Hole carriers in HgGeS (Pmmn) was studied in r²SCAN with spin–orbit coupling (remark: The undoped crystal's own electrons and holes change the coefficient by 10 μV/K or more up to 10²⁰ per cm³ at 300 K, up to 10²⁰ at 600 K and up to 10²⁰ at 900 K, and the second set's often at heavier doping and lower temperature too. Those values, of which some even have their sign reversed, hang on the overlap, and on giving electrons and holes the same relaxation time. r2SCAN can close a real gap. HSE06 gives these bands no gap), where its Seebeck coefficient at 600 K (doping 1e+18 per cm³) equals -14 μV/K, its Seebeck coefficient at 600 K (doping 1e+19 per cm³) equals -12 μV/K, its Seebeck coefficient at 600 K (doping 1e+20 per cm³) equals 3 μV/K and its Seebeck coefficient at 600 K (doping 1e+21 per cm³) equals 38 μV/K.

Within r²SCAN with spin–orbit coupling, electrons in SrYAgS3 (C2/m) is found to have a Seebeck coefficient at 600 K (doping 1e+18 per cm³) of -498 μV/K, a Seebeck coefficient at 600 K (doping 1e+19 per cm³) of -303 μV/K and a Seebeck coefficient at 600 K (doping 1e+20 per cm³) of -129 μV/K.

Within HSE06 with spin–orbit coupling, electron transport in KMgCl3 (P4/mbm) is found to have a Seebeck coefficient at 600 K (doping 1e+18 per cm³) of -464 μV/K, a Seebeck coefficient at 600 K (doping 1e+19 per cm³) of -270 μV/K and a Seebeck coefficient at 600 K (doping 1e+20 per cm³) of -104 μV/K.

Electron transport in In4Sn3O12 (P1) was studied in r²SCAN with spin–orbit coupling, where its Seebeck coefficient at 600 K (doping 1e+18 per cm³) equals -376 μV/K, its Seebeck coefficient at 600 K (doping 1e+19 per cm³) equals -189 μV/K and its Seebeck coefficient at 600 K (doping 1e+20 per cm³) equals -59 μV/K.

Within r²SCAN with spin–orbit coupling, electron transport in Ba2BiTaO6 (C2/m) is found to have a Seebeck coefficient at 600 K (doping 1e+18 per cm³) of -569 μV/K, a Seebeck coefficient at 600 K (doping 1e+19 per cm³) of -376 μV/K, a Seebeck coefficient at 600 K (doping 1e+20 per cm³) of -211 μV/K and a Seebeck coefficient at 600 K (doping 1e+21 per cm³) of -94 μV/K.

Within r²SCAN with spin–orbit coupling, electron transport in CaC2-type BaC2 is found to have a Seebeck coefficient at 600 K (doping 1e+18 per cm³) of -574 μV/K, a Seebeck coefficient at 600 K (doping 1e+19 per cm³) of -376 μV/K, a Seebeck coefficient at 600 K (doping 1e+20 per cm³) of -188 μV/K and a Seebeck coefficient at 600 K (doping 1e+21 per cm³) of -56 μV/K.

Hole carriers in low-temperature Ru2Ge3 was studied in r²SCAN with spin–orbit coupling (remark: The undoped crystal's own electrons and holes change the coefficient by 10 μV/K or more up to 10¹⁸ per cm³ at 600 K and up to 10¹⁹ at 900 K, and the second set's often at heavier doping and lower temperature too. Those values hang on the gap, and on giving electrons and holes the same relaxation time. In the DFT code and without spin-orbit coupling, HSE06 gives these bands a gap of 0.87 eV), where its Seebeck coefficient at 600 K (doping 1e+18 per cm³) equals 395 μV/K, its Seebeck coefficient at 600 K (doping 1e+19 per cm³) equals 237 μV/K, its Seebeck coefficient at 600 K (doping 1e+20 per cm³) equals 87 μV/K and its Seebeck coefficient at 600 K (doping 1e+21 per cm³) equals 44 μV/K.

Within r²SCAN with spin–orbit coupling, holes in MgGaAlTe4 (I-4) is found to have a Seebeck coefficient at 600 K (doping 1e+18 per cm³) of 631 μV/K, a Seebeck coefficient at 600 K (doping 1e+19 per cm³) of 434 μV/K, a Seebeck coefficient at 600 K (doping 1e+20 per cm³) of 244 μV/K and a Seebeck coefficient at 600 K (doping 1e+21 per cm³) of 93 μV/K.